{"formula": "monoclinic Tl4O3", "sg": "#11", "case": "sheet, 2L", "xc": "LDA", "IP [eV]": 4.81}